DFT results

Crystal	Case	Theory	Remark	Solute contribution to the specific grain boundary resistance [fΩ m²]	RA product [fΩ m²]	Mean probability of electron backscattering at the interface [%]	Area-normalised Landauer conductance, G/A [×10¹⁵ S/m²]
N at the Σ7 (321)[-111] symmetric tilt grain boundary in fcc Ir	interstitial, 1.21 solute atoms per nm²	PBEsol + spin-orbit coupling + Landauer transport	the same calculation in r2SCAN missed its lab check on pure metals' clean boundaries; may not be converged	-0.020	0.723	58.0	0.8026
ruthenium at the (110) twist boundary (Σ3) of bcc molybdenum	Mo-site substitution, solute areal density 1.19 nm⁻²	PBEsol + Landauer transport	the same calculation in r2SCAN missed its lab check on pure metals' clean boundaries; may not be converged	-0.014	0.727	46.5	0.6399
H at the Σ9 symmetric tilt GB in bcc W with boundary plane (114) and tilt axis [1$\bar{1}$0]	at interstitial sites, 1.17 atoms nm⁻² of solute	PBEsol + spin-orbit coupling + Landauer transport	the same calculation in r2SCAN missed its lab check on pure metals' clean boundaries; may not be converged	-0.030	1.57	55.9	0.3556
C-decorated Σ19 (331)[1$\bar{1}$0] symmetric tilt GB in face-centred cubic Cu	at interstitial sites, 0.9 atoms nm⁻² of solute	LAK + Landauer transport	the same calculation in r2SCAN missed its lab check on pure metals' clean boundaries; may not be converged	0.052	0.315	26.7	0.8458
Sn in fcc Rh (at the Σ3 (111)[1$\bar{1}$0] coherent twin STGB)	Rh-site substitution, solute areal density 3.2 nm⁻²	PBEsol + Landauer transport	the same calculation in r2SCAN missed its lab check on pure metals' clean boundaries; the solute hardly binds there; the solute's site lies off the boundary plane; may not be converged	0.224	0.302	39.9	1.323
Mn substituting for Al at the Σ5 (310)[001] symmetric tilt grain boundary in θ-CuAl2	segregant areal density 1.1 nm^-2	LDA + Landauer transport	the same calculation in r2SCAN missed its lab check on pure metals' clean boundaries; may include another fault beside the boundary; what a magnetic solute adds depends strongly on the functional; may not be converged	0.12	0.552	34.8	0.6309